ZrMoS4 in Pmmn, +3.6% uniaxial strain along [100], other dimensions held; GFN1-xTB (tight binding) (remark: doubtful: it relaxed to a cell whose proportions differ from the given one's by over 8%); strain-induced change in total energy 9.198 meV/atom; uniaxial stress (tension positive) 3.865 GPa
triclinic Mg2Hg4Se3S3 in #1; PET-OMAD-S (machine-learned potential); K0 53 GPa
rhombohedral InGaAsP in #160; DFT-HSE06; ΔH_mix relative to InGaP2 (R-3m) and InGaAs2 (R-3m) 16.52 meV/atom
tetragonal YPd5Te in #123; DFT-PBEsol (remark: without LO-TO splitting); highest optical phonon frequency at Γ 199 1/cm
AgCuZnGeTe4 in I-4; DFT-HSE06; enthalpy of formation -0.28 eV/atom
HfPt4S10 in C2/m, on the lattice of HfSn4S10; DFT-HSE06; theoretical lowest direct bandgap 1.889 eV
tetragonal Cs2MoOF5 in #107, biaxially strained by -3.6% in the (001) plane, cell otherwise fixed; TASK; net magnetization 0.11 μ_B/atom
orthorhombic BaSrBeAs2 in #36; LC-ωPBE; theoretical Eg 5.10 eV
monoclinic germanium ditelluride (GeTe2) in #14, 3 GPa; rVV10; lowest ω_opt(Γ) (< 0 if imaginary) 18.51 1/cm
BiTeF in P63mc, -1% biaxial strain in the (0001) plane; DFT-r2SCAN; lattice parameter along the a axis 4.132 Å; cell parameter along the c axis 11.24 Å; density ρ 7.105 g/cm³; mean nearest-neighbour distance 2.689 Å; shortest Bi–neighbor distance in the first coordination shell 2.536 Å; largest Bi–ligand distance in the first coordination shell 2.536 Å
monoclinic HfTiGe2 in #10; DFT-HSE06; theoretical Eg 0.00 eV
monoclinic Mg2CdZnO4 in #8, biaxially strained by +1% in the (001) plane, cell otherwise fixed; DFT-HSE06; theoretical Eg 2.92 eV
tetragonal CaAgAsO4 in #82; MACE-MPA-0 (machine-learned potential); lowest ω_opt(Γ) (< 0 if imaginary) 57.88 1/cm
monoclinic Zr2TiSe4S2 in #12; rev-vdW-DF2 (remark: doubtful: the gap is so narrow that the bands may be crossed or inverted); theoretical lowest direct bandgap 0.187 eV
trigonal TiNb2Ta2N5 in #156; r2SCAN+SOC; volume 10.6 Å³/atom
tetragonal Ga3Al2N5 in #119; DFT-PBEsol; volume 11.0 Å³/atom